{"compound": "Ca2VO3", "space_group": "Immm", "system": "-0.8% uniaxial strain along [010]", "method": "HISS", "net magnetic moment [μB per atom]": 0.00}
{"compound": "Pt6CaB2", "space_group": "P6/mmm", "method": "PBEsol", "bulk modulus [GPa]": 187}
{"compound": "SnZnCaBa", "space_group": "F-43m", "method": "PBEsol", "bulk modulus [GPa]": 33}
{"compound": "Mo5WN3", "space_group": "P3m1", "method": "PBEsol", "remark": "without LO-TO splitting", "highest zone-center phonon frequency [cm⁻¹]": 638}
{"compound": "HgCdZn2S3Se", "space_group": "Amm2", "method": "Stillinger-Weber (force field)", "volume [Å³ per atom]": 23.1}
{"compound": "Ga3Pd2Sc3Si", "space_group": "P-62m", "method": "PBEsol", "remark": "without LO-TO splitting", "highest zone-center phonon frequency [cm⁻¹]": 296}
{"compound": "WV3S6Te2", "space_group": "P3m1", "method": "rVV10", "computed band gap [eV]": 0.00}
{"compound": "Ti2ZrY3N6", "space_group": "C2/m", "method": "HSE06", "density of states within about 0.4 eV of the Fermi level [states/eV per atom]": 0.248, "highest zone-centre vibration of the computed cell [cm⁻¹]": 611.1, "energy of mixing from YTiN2 and YZrN2 in the R-3m structure [meV/atom]": 16.93}
{"compound": "Be2Si2Bi3Sb", "space_group": "C2", "method": "r2SCAN50+SOC", "computed smallest direct gap [eV]": 2.360}
{"compound": "GaTi3C", "space_group": "Pm-3m", "method": "HSE06", "Poisson's ratio (Hill average)": 0.232, "longitudinal speed of sound in a polycrystal [km/s]": 7.799, "transverse speed of sound in a polycrystal [km/s]": 4.606, "elastic Debye temperature [K]": 629.3}
{"compound": "Ge5Si", "space_group": "P2_1", "method": "PBEsol", "longitudinal speed of sound in a polycrystal [km/s]": 4.872, "transverse speed of sound in a polycrystal [km/s]": 3.011, "elastic Debye temperature [K]": 364.5}
{"compound": "Zn6S3Se2Te", "space_group": "P3m1", "method": "TASK", "hole mass (harmonic mean over directions) [m_e]": 0.352}